{"compound": "NbS2 (niobium disulphide)", "system": "two-dimensional (2D) nanosheet, two stacked monolayers, same orientation, sulfur above deeper-lying sulfur", "method": "PBE+D2", "work function [eV]": 5.38}
{"compound": "C (carbon)", "system": "two-dimensional (2D) nanosheet, parallel-stacked bilayer with C in the hollow position", "method": "DFT-r2SCAN", "remark": "doubtful", "work function [eV]": 4.34}
{"compound": "TiTe2 (titanium ditelluride)", "system": "two-dimensional (2D) nanosheet", "method": "PBE+D3(BJ)", "work function [eV]": 4.77}
{"compound": "Bi2 Ge1 Te4", "system": "two-dimensional (2D) nanosheet, bilayer, 180° twist, Te on top of Bi", "method": "DFT-PBEsol", "remark": "doubtful", "work function [eV]": 4.34}
{"compound": "Bi1 Ge1 S4 Sb1", "system": "two-dimensional (2D) nanosheet, bilayer, 0° twist, S atop S", "method": "HSE03", "remark": "doubtful: the step to a band edge, which was taken from another method's bands, may not hold here", "work function [eV]": 6.50}
{"compound": "CoTe2 (cobalt ditelluride)", "system": "two-dimensional (2D) nanosheet, bilayer, 180° twist, Te on top of Co", "method": "DFT-PBEsol", "work function [eV]": 4.85}
{"compound": "NbSeTe", "system": "sheet, two layers, parallel, Se over a hollow", "method": "SCAN", "remark": "doubtful", "work function [eV]": 5.07}
{"compound": "Ga1 In2 Se4", "system": "two-dimensional (2D) nanosheet, bilayer, 180° twist, Se on top of In", "method": "rev-vdW-DF2", "remark": "doubtful", "work function [eV]": 4.39}
{"compound": "CoI2 (cobalt iodide)", "system": "two-dimensional (2D) nanosheet, two stacked monolayers, same orientation, iodine above deeper-lying iodine", "method": "rev-vdW-DF2", "work function [eV]": 4.79}
{"compound": "Pt3 Se4 Te2", "system": "two-dimensional (2D) nanosheet, bilayer, 180° twist, Se on top of Te", "method": "DFT (LDA)", "remark": "doubtful", "work function [eV]": 5.54}
{"compound": "S1 Se1 Ta1", "system": "two-dimensional (2D) nanosheet, parallel-stacked bilayer with Se in the hollow position", "method": "DFT-r2SCAN", "remark": "doubtful", "work function [eV]": 5.86}
{"compound": "TaS2 (tantalum(IV) sulfide)", "system": "two-dimensional (2D) nanosheet", "method": "PBE+D3(BJ)", "work function [eV]": 5.89}
{"compound": "FeBr2 (ferrous bromide)", "system": "two-dimensional (2D) nanosheet, bilayer, 180° twist, Br on top of Br", "method": "rev-vdW-DF2", "work function [eV]": 5.42}
{"compound": "Al2GeI2", "system": "sheet, two layers, parallel, I over Ge", "method": "PBE+D3(BJ)", "work function [eV]": 4.50}
{"compound": "BSb (boron antimonide)", "system": "two-dimensional (2D) nanosheet, bilayer, 180° twist, Sb on top of Sb", "method": "LDA+SOC", "remark": "doubtful", "work function [eV]": 4.58}
{"compound": "HfTe2 (hafnium ditelluride)", "system": "two-dimensional (2D) nanosheet, bilayer, 180° twist, Te on top of Hf", "method": "DFT-PBEsol", "remark": "doubtful", "work function [eV]": 4.78}
{"compound": "In1 Sb1 Te3", "system": "two-dimensional (2D) nanosheet, bilayer, 180° twist, Te above subsurface Te", "method": "PBE+D3(BJ)", "remark": "doubtful", "work function [eV]": 4.57}
{"compound": "Ge2 Sb1 Sc1 Se5", "system": "two-dimensional (2D) nanosheet, bilayer, 0° twist, Se atop Se", "method": "DFT (LDA)", "remark": "doubtful", "work function [eV]": 4.04}
{"compound": "ZnAl2S4 (zinc thioaluminate)", "system": "two-dimensional (2D) nanosheet, two stacked monolayers, same orientation, sulfur above deeper-lying sulfur", "method": "PBE+D3(BJ)", "remark": "doubtful", "work function [eV]": 3.16}
{"compound": "GeSb2Se4", "system": "sheet, two layers, turned 180°, Se over a deeper Se", "method": "DFT-PBE", "remark": "doubtful", "work function [eV]": 5.58}
{"compound": "Al2 Ge1 I2 Pb1", "system": "two-dimensional (2D) nanosheet, bilayer, 180° twist, I on top of Al", "method": "DFT (LDA)", "remark": "doubtful", "work function [eV]": 4.15}
{"compound": "VS2", "system": "sheet", "method": "PBE+D3(BJ)", "work function [eV]": 5.89}
{"compound": "TiSSe", "system": "sheet, two layers, parallel, S over Ti", "method": "rev-vdW-DF2", "remark": "doubtful", "work function [eV]": 5.63}
{"compound": "SnSeTe", "system": "sheet", "method": "revPBE+D3(BJ)", "remark": "doubtful", "work function [eV]": 5.15}
{"compound": "TiSe2 (titanium diselenide)", "system": "two-dimensional (2D) nanosheet, bilayer, 180° twist, Se on top of Se", "method": "SCAN", "work function [eV]": 5.45}
{"compound": "Al2 Cu1 S4", "system": "two-dimensional (2D) nanosheet, bilayer, parallel stacking, S over Cu", "method": "PBE+D3(BJ)", "remark": "doubtful", "work function [eV]": 6.62}
{"compound": "GeSb2S4", "system": "sheet, two layers, turned 180°, S over S", "method": "DFT-HSE06", "remark": "doubtful", "work function [eV]": 6.35}
{"compound": "Sb1 Sc1 Se2 Te1", "system": "two-dimensional (2D) nanosheet, bilayer, parallel stacking, Te over Sb", "method": "LDA+SOC", "remark": "doubtful", "work function [eV]": 4.18}
{"compound": "Se1 Te1 V1", "system": "two-dimensional (2D) nanosheet, bilayer, parallel stacking, Se over Te", "method": "DFT-PBE", "remark": "doubtful", "work function [eV]": 4.74}
{"compound": "NbSe2 (niobium diselenide)", "system": "two-dimensional (2D) nanosheet, bilayer, 180° twist, Se on top of Nb", "method": "DFT (LDA)", "work function [eV]": 5.82}
{"compound": "GeSSe", "system": "sheet, two layers, parallel, S over Se", "method": "PBEsol+D3", "remark": "doubtful", "work function [eV]": 5.70}
{"compound": "Cr2 Se2 Te1", "system": "two-dimensional (2D) nanosheet, bilayer, 180° twist, Te on top of Se", "method": "DFT (LDA)", "remark": "doubtful", "work function [eV]": 5.37}